Q: What does HSE06 give for a Ga dangling bond (backed by three As) with added OH near the interface of HfO2 on GaAs(110) (0.9 Å into the GaAs from interface 2, the lower (110) face of GaAs against HfO2) (remark: one site in one model; the site was built around H, so may be tight; a lower structure may be missing; the passivant also bonds to other atoms; not checked against measurements)?
A: The OH-radical binding energy (bound if >0), q = 0 before and after binding is 4.38 eV, the ΔEb (positive if bound) relative to a free OH radical for EF = E_VBM(GaAs) is 3.26 eV, the binding energy (positive if bound) relative to a free OH radical, Fermi level at mid-gap of GaAs is 3.89 eV and the binding energy (bound if positive) w.r.t. the free OH radical, n-type limit with EF at the CBM of GaAs is 4.27 eV.

Task: estimate the HSE06 result for an O vacancy complexed with OH near the Si4O5N2-Si(001) interface (0.3 Å into the amorphous Si4O5N2 from interface 1) (remark: one site in one model; a lower structure may be missing; a nearby site is lower; a lower state of another sort isn't counted; its depth differs with its charge; not checked against measurements).
Answer: binding energy of OH (positive for bound) referenced to the free OH radical, EF at the valence-band maximum of Si 3.59 eV